{"formula": "tetragonal (P42/nmc) phase of Hf0.5Zr0.5O2 doped with Lu on 6.25% of cation sites, with 1.56% of the O sites vacant for charge compensation", "case": "+2% biaxial strain relative to the polar phase's (001) plane, lowest-energy orientation for this phase, one Hf15Zr15Lu2O63 SQS cell", "xc": "r2SCAN+rVV10", "remark": "the tetragonal cell is distorted, and is tetragonal only on average", "mean Bader charge on Lu atoms [e]": 2.22, "mean Bader charge on Hf atoms [e]": 2.71, "mean Bader charge on Zr atoms [e]": 2.68, "mean Bader charge on O atoms [e]": -1.35}